Computed values

Calculations on rhombohedral NiGe(BO3)2 in R-3 with r2SCAN+U yield a crystallographic density D_x of 4.82 g/cm3 and a signed distance to the hull of all other phases (positive above) of -12 meV atom⁻¹.

With r2SCAN, we obtain for CdZnSb2 in P212121 a crystallographic density D_x of 6.50 g/cm3, a signed distance to the hull of all other phases (positive above) of 22 meV atom⁻¹ and a cohesive energy E_c of 1.98 eV atom⁻¹.

With r2SCAN+rVV10, we obtain for monoclinic Cd4SiSe6 in Cc a crystallographic density D_x of 5.52 g/cm3, a signed distance to the hull of all other phases (positive above) of -15 meV atom⁻¹ and a cohesive energy E_c of 3.08 eV atom⁻¹. As measured, it has a density of 5.571 g/cm³ (α, monoclinic, X-ray density, X-ray diffraction).

Calculations on orthorhombic Y2BeO4 (yttrium beryllium oxide) in Pnma with r2SCAN yield a crystallographic density D_x of 4.58 g/cm3, a signed distance to the hull of all other phases (positive above) of 26 meV atom⁻¹ and a cohesive energy E_c of 6.92 eV atom⁻¹.

With r2SCAN+rVV10, we obtain for orthorhombic barium hexafluorozirconate in Cmme a crystallographic density D_x of 4.86 g/cm3, a signed distance to the hull of all other phases (positive above) of 16 meV atom⁻¹ and a cohesive energy E_c of 5.90 eV atom⁻¹.

Calculations on Ag2ZnGa in Imm2 with r2SCAN yield a crystallographic density D_x of 8.97 g/cm3, a signed distance to the hull of all other phases (positive above) of 30 meV atom⁻¹, a cohesive energy E_c of 2.52 eV atom⁻¹ and a DOS at E_F of 0.25 per eV per atom.

With r2SCAN, we obtain for bixbyite In2O3 in Ia-3 a crystallographic density D_x of 7.03 g/cm3, a signed distance to the hull of all other phases (positive above) of -516 meV atom⁻¹ and a cohesive energy E_c of 4.50 eV atom⁻¹. When In2O3 (Ia-3) is measured, the density is 7.12 g/cm³ (bixbyite, theoretical density from X-ray cell) and the cohesive energy is 4.46 eV per atom (heats of formation).

With r2SCAN, we obtain for trigonal NaZr3Te6 (sodium zirconium telluride) in P-31m a crystallographic density D_x of 5.33 g/cm3, a signed distance to the hull of all other phases (positive above) of -6 meV atom⁻¹, a cohesive energy E_c of 4.28 eV atom⁻¹ and a DOS at E_F of 0.39 per eV per atom.

With r2SCAN+rVV10, we obtain for rhombohedral ordered ZnTe0.25S0.75 in R3m a crystallographic density D_x of 4.71 g/cm3, a signed distance to the hull of all other phases (positive above) of 63 meV atom⁻¹ and a cohesive energy E_c of 3.11 eV atom⁻¹.

Calculations on orthorhombic La4IrSe3 (lanthanum iridium selenide) in Cmmm with optB86b-vdW yield a crystallographic density D_x of 7.34 g/cm3, a signed distance to the hull of all other phases (positive above) of 19 meV atom⁻¹ and a DOS at E_F of 0.87 per eV per atom.

With r2SCAN, we obtain for MAX-phase Zr2InN a crystallographic density D_x of 7.40 g/cm3, a signed distance to the hull of all other phases (positive above) of -18 meV atom⁻¹, a cohesive energy E_c of 5.87 eV atom⁻¹ and a DOS at E_F of 0.40 per eV per atom. Experiment gives Zr2InN (P63/mmc) a density of 7.53 g/cm³ (theoretical density from lattice parameters).

With r2SCAN, we obtain for tetragonal La-Hf-Rh compound LaHfRh in I4/mmm a crystallographic density D_x of 9.65 g/cm3, a signed distance to the hull of all other phases (positive above) of 94 meV atom⁻¹ and a DOS at E_F of 0.81 per eV per atom.

With r2SCAN+D4, we obtain for β′-arsenic telluride a crystallographic density D_x of 6.11 g/cm3 and a signed distance to the hull of all other phases (positive above) of 17 meV atom⁻¹. Measurements on As2Te3 (monoclinic, C2/m) find a density of 6.25 g/cm³.

With r2SCAN+rVV10, we obtain for layered Li2MnO3 in C2/m a crystallographic density D_x of 4.00 g/cm3, a signed distance to the hull of all other phases (positive above) of -86 meV atom⁻¹ and a cohesive energy E_c of 4.84 eV atom⁻¹. In the lab, it shows a density of 3.9 g/cm³ (monoclinic).

Calculations on orthorhombic trimanganese carbide in Pnma with r2SCAN yield a crystallographic density D_x of 6.84 g/cm3, a signed distance to the hull of all other phases (positive above) of 98 meV atom⁻¹, a cohesive energy E_c of 4.30 eV atom⁻¹ and a DOS at E_F of 0.54 per eV per atom. Experimentally, it has a density of 7.53 g/cm³ (X-ray).

With r2SCAN, we obtain for SrPtZn in Pnma a crystallographic density D_x of 8.86 g/cm3, a signed distance to the hull of all other phases (positive above) of 7 meV atom⁻¹, a cohesive energy E_c of 3.75 eV atom⁻¹ and a DOS at E_F of 0.30 per eV per atom.

With r2SCAN, we obtain for monoclinic Ba2SrUO6 (barium strontium uranium oxide) in P21/c a crystallographic density D_x of 6.63 g/cm3, a signed distance to the hull of all other phases (positive above) of -31 meV atom⁻¹ and a cohesive energy E_c of 6.18 eV atom⁻¹.

Calculations on monoclinic Sc2Sn2O7 (scandium tin oxide) in C2/m with r2SCAN yield a crystallographic density D_x of 4.61 g/cm3, a signed distance to the hull of all other phases (positive above) of 174 meV atom⁻¹ and a cohesive energy E_c of 5.73 eV atom⁻¹.

With r2SCAN+U, we obtain for CrVO4-type GaPO4 in Cmcm a crystallographic density D_x of 4.43 g/cm3. In the lab, GaPO4 (trigonal, P3121) shows a density of 3.567 g/cm³.

With r2SCAN, we obtain for tetragonal LaFeRhGe2 (lanthanum iron rhodium germanide) in I-4m2 a crystallographic density D_x of 7.91 g/cm3, a signed distance to the hull of all other phases (positive above) of 60 meV atom⁻¹, a cohesive energy E_c of 5.04 eV atom⁻¹ and a DOS at E_F of 0.44 per eV per atom.

Calculations on monoclinic Ti-W compound Ti3W in P21/m with r2SCAN yield a crystallographic density D_x of 8.09 g/cm3, a signed distance to the hull of all other phases (positive above) of 69 meV atom⁻¹, a cohesive energy E_c of 5.46 eV atom⁻¹ and a DOS at E_F of 1.42 per eV per atom.

With PBEsol, we obtain for A15 V3Ge a crystallographic density D_x of 7.19 g/cm3, a signed distance to the hull of all other phases (positive above) of -66 meV atom⁻¹ and a DOS at E_F of 1.83 per eV per atom.

With r2SCAN, we obtain for cubic Sc3MgN (scandium magnesium nitride) in Pm-3m a crystallographic density D_x of 3.13 g/cm3, a signed distance to the hull of all other phases (positive above) of -4 meV atom⁻¹, a cohesive energy E_c of 4.62 eV atom⁻¹ and a DOS at E_F of 0.77 per eV per atom.

With r2SCAN, we obtain for orthorhombic Er-Ni-Sn compound Er2NiSn6 in Cmmm a crystallographic density D_x of 8.60 g/cm3, a signed distance to the hull of all other phases (positive above) of -5 meV atom⁻¹ and a DOS at E_F of 0.31 per eV per atom.